First-principles data

DFT-PBEsol predicts that a (11-20) slab of rhombohedral BaBiO3 (6.2 Å thick layer) has an E_vac − E_CBM of 4.43 eV.